Calculated properties

compound; symmetry; system; method; result
FeCo2Ga; Fm-3m; -; WC; "D(E) averaged from about 0.4 eV below to about 0.4 eV above EF 0.478 states/eV per atom; spin polarisation of the electronic states near the Fermi level -6.40 %; largest local spin magnetic moment μ_spin 2.752 Bohr magnetons"
ZnCd5Se2Te4; P3m1, no. 156; -; DFT-r2SCAN; V/N 32.0 A^3/atom
Rb2CuAuC4; P4/mmm, no. 123; superlattice with a 1 + 1 repeat; AM05; calculated E_gap 1.92 eV
CoCuAuNi2; P4mm; 1 + 1 superlattice; EAM (force field); "Voigt–Reuss–Hill shear modulus 45.48 GPa; Young's modulus E in the Hill approximation 122.8 GPa; ν_VRH 0.350; polycrystalline longitudinal sound velocity 4.122 km/s; shear sound speed (polycrystalline) 1.980 km/s; elastic Debye temperature θD 285.5 K"